[DFT-r2SCAN] LuHfN2 in No. 141: enthalpy of formation = -2.00 eV/atom
[DFT-r2SCAN] YGeSbTe4 in No. 8: mean atomic volume = 34.8 Å^3/atom
[r²SCAN+U] LaGdTi2O7 in No. 4 (remark: the magnetic order is undecided): magnetic moment = 0.32 Bohr magnetons per atom
[Boltzmann equation in PET-MAD, on a structure that the potential relaxed and DFT didn't] La2CuThO6 in P4/mmm, temperature: 300: average κL at room temperature (MLIP, BTE) = 4.47 W/m-K, direction-averaged LTC in the isotopically pure limit at room temperature (MLP-based phonon BTE) = 4.48 W/m-K, mean ratio of phonon linewidth to phonon frequency at room temperature from the Boltzmann equation with MLIP force constants = 4.84 %, coherence fraction κC/κL at room temperature (MLIP, BTE) = 14.57 %, Γ_4ph/Γ_total of heat-carrying modes (300 K, BTE, ML potential) = 5.1 %, phonon mean-free-path at a normalised accumulated thermal conductivity of 0.5 at room temperature (Peierls–Boltzmann equation, ML interatomic potential) = 6.9 nm
[r²SCAN+rVV10] Sc2TeSe2 in No. 71: rigidity modulus = 32 GPa, elastic modulus (E) = 79 GPa
[Boltzmann equation in PET-OMat, on a structure that the potential relaxed and DFT didn't] VF2 in No. 58, temperature: 300: average κL at room temperature (MLIP, BTE) = 11.61 W/m-K, direction-averaged LTC in the isotopically pure limit at room temperature (MLP-based phonon BTE) = 11.61 W/m-K, mean ratio of phonon linewidth to phonon frequency at room temperature from the Boltzmann equation with MLIP force constants = 1.20 %, coherence fraction κC/κL at room temperature (MLIP, BTE) = 5.00 %, Γ_4ph/Γ_total of heat-carrying modes (300 K, BTE, ML potential) = 9.0 %, phonon mean-free-path at a normalised accumulated thermal conductivity of 0.5 at room temperature (Peierls–Boltzmann equation, ML interatomic potential) = 23.2 nm
[DFT-r2SCAN] SrSc4O6 in No. 63: theoretical density = 4.55 g/cc, signed distance to the hull of all other phases (positive above) = 78 meV atom⁻¹, cohesive energy Ec = 6.61 eV/atom, total DOS at the Fermi energy = 0.33 per eV per atom
[DFT-HSE06] Ge2Si2IBr in No. 156: computed band-gap energy = 1.26 eV
[DFT-r2SCAN] Zn3Mn3GeReN8 in No. 160: B0 = 142 GPa
[DFT-r2SCAN] Os2TiAl in No. 123: rigidity modulus = 128 GPa, elastic modulus (E) = 330 GPa
[DFT-HSE06] AlTaSiO6 in No. 102: magnetic moment = 0.00 Bohr magnetons per atom
[DFT-r2SCAN] SmNiZn2 in No. 63: enthalpy of formation = -0.42 eV/atom
[DFT-r2SCAN] alpha-Ti2Be17: rigidity modulus = 157 GPa, elastic modulus (E) = 337 GPa
[DFT-r2SCAN] NaNi6O12 in P-31m: mean atomic volume = 11.3 Å^3/atom
[at 0 K, r²SCAN+rVV10] InSbSe in Pm: largest clamped electro-optic coefficient = 3.69 pm/V, max. n³r^S = 74.1 pm/V, maximum clamped electro-optic figure of merit n³r/ε (ε along the field) = 8.84 pm/V
[Boltzmann equation in r²SCAN+U] BiCoTeO6 in No. 163: relative contribution of phonon coherences to the lattice thermal conductivity at room temperature (BTE, r2SCAN+U) = 3.91 %, κ_lat anisotropy ratio (max/min) at room temperature from BTE calculations using r2SCAN with a Hubbard U correction = 1.49, r2SCAN+U BTE phonon thermal conductivity κph in the direction of poorest heat conduction at room temperature = 6.11 W/m-K, mean phonon Γ/ω at room temperature (r2SCAN+U BTE) = 0.85 %, isotropically averaged lattice contribution to the thermal conductivity at room temperature (DFT+U, r2SCAN functional) = 8.10 W/m-K